First-principles data

With r2SCAN with HSE06's shift, we obtain for amorphous TiZrHfOx (Ti:Zr:Hf = 50:45:5) (remark: a learned potential made the glass) a computed optical band gap (Tauc) of 4.22 eV and a n(633 nm) of 2.305.